DFT results

Pd2Si in P63/mmc by WC => electronic density of states near the Fermi level (within about 0.2 eV) 0.458 states/eV per atom
orthorhombic Sc₂MnCuSi₄ in Amm2, orthorhombic, biaxially strained by -1.2% in the (001) plane by BEEF-vdW => electronic density of states near the Fermi level (within about 0.2 eV) 0.547 states/eV per atom, strain energy 4.335 meV/atom, average in-plane stress (σ_xx + σ_yy)/2 (tensile > 0) -3.848 GPa
orthorhombic La₃ScBiSb₃ in Amm2, orthorhombic by DFT-r2SCAN => electronic density of states near the Fermi level (within about 0.2 eV) 0.103 states/eV per atom
rhombohedral PdRu₆ in R3̄m, rhombohedral by DFT-r2SCAN => electronic density of states near the Fermi level (within about 0.2 eV) 1.102 states/eV per atom
hexagonal Mn₃N in P6̄m2, hexagonal by HLE17 => electronic density of states near the Fermi level (within about 0.2 eV) 0.827 states/eV per atom, mean magnitude of the group velocity on the Fermi surface 2.782 10⁵ m/s
monoclinic Ca₂La₂Pd₂CuAg in Cm, monoclinic by DFT-r2SCAN => electronic density of states near the Fermi level (within about 0.2 eV) 0.668 states/eV per atom
CaIrO3 in P6322, at 2 GPa by DFT-PBEsol => electronic density of states near the Fermi level (within about 0.2 eV) 0.537 states/eV per atom
tetragonal AgCu₂I₄ in P4̄2m, tetragonal, biaxially strained by +1% in the (110) plane by DFT-PBEsol => electronic density of states near the Fermi level (within about 0.2 eV) 0.737 states/eV per atom, strain energy 0.751 meV/atom, average in-plane stress (σ_xx + σ_yy)/2 (tensile > 0) 0.390 GPa
rhombohedral RuPdGe₂Si₂ in R3̄m, rhombohedral by DFT-r2SCAN => electronic density of states near the Fermi level (within about 0.2 eV) 0.384 states/eV per atom
monoclinic Mn₃FeB₃C in Pm, monoclinic, biaxially strained by +1.6% in the (001) plane by HISS => electronic density of states near the Fermi level (within about 0.2 eV) 0.185 states/eV per atom, DOS spin polarization near E_F -7.12 %, maximum atom-resolved spin moment 3.152 μB
rock-salt InSb in Fm3̄m, cubic, at 1 GPa by MVS => electronic density of states near the Fermi level (within about 0.2 eV) 0.576 states/eV per atom, mean magnitude of the group velocity on the Fermi surface 8.609 10⁵ m/s
monoclinic La₂Mo₂C₃ in C2/m, monoclinic by TPSS => electronic density of states near the Fermi level (within about 0.2 eV) 0.409 states/eV per atom
hexagonal Mo₄NiGaC₂ in P6̄m2, hexagonal, with the lattice vectors of V₄NiGaC₂ by DFT-PBEsol => electronic density of states near the Fermi level (within about 0.2 eV) 0.819 states/eV per atom
orthorhombic GeSi₂ in Cmcm, orthorhombic by OFR2 => electronic density of states near the Fermi level (within about 0.2 eV) 0.423 states/eV per atom
monoclinic MoZrSe₃Te in Pm, monoclinic by DFT (LDA) => electronic density of states near the Fermi level (within about 0.2 eV) 0.664 states/eV per atom
In5SbAs4 in I4/mmm by r2SCAN-L => electronic density of states near the Fermi level (within about 0.2 eV) 0.547 states/eV per atom
tetragonal Ni₂W₂Si₃Ge in P4mm, tetragonal, +4.5% shear, axes [100] and [001] by DFT-r2SCAN => electronic density of states near the Fermi level (within about 0.2 eV) 0.672 states/eV per atom, strain energy 3.018 meV/atom, shearing stress 1.600 GPa
tetragonal Rb₂AgF₅ in P4/mmm, tetragonal, ε_[100] = -1%, uniaxial by DFT-r2SCAN => electronic density of states near the Fermi level (within about 0.2 eV) 0.640 states/eV per atom, strain energy 0.410 meV/atom, uniaxial tensile stress (negative in compression) -0.332 GPa
Pt7Pb in Fm-3m, +2% biaxial strain in the (110) plane, other dimensions held by DFT-r2SCAN (remark: doubtful: the average over energy may be far from the value at the Fermi level itself, and can even change the other way) => electronic density of states near the Fermi level (within about 0.2 eV) 1.167 states/eV per atom
Hf5AlC2 in P-6m2 by DFT-PBEsol => electronic density of states near the Fermi level (within about 0.2 eV) 0.383 states/eV per atom
TiV3In2Ge2 in P3m1 by DFT-PBEsol => electronic density of states near the Fermi level (within about 0.2 eV) 0.851 states/eV per atom
hexagonal MoN in P6₃/mmc, hexagonal, biaxially strained by -1% in the (112̄0) plane by DFT-r2SCAN => electronic density of states near the Fermi level (within about 0.2 eV) 0.354 states/eV per atom, strain energy 4.895 meV/atom, average in-plane stress (σ_xx + σ_yy)/2 (tensile > 0) -7.972 GPa
Ca2AuZn2 in Immm by DFT-PBEsol => electronic density of states near the Fermi level (within about 0.2 eV) 0.601 states/eV per atom
cubic Cr₇Sn in Pm3̄, cubic by DFT-PBEsol => electronic density of states near the Fermi level (within about 0.2 eV) 0.926 states/eV per atom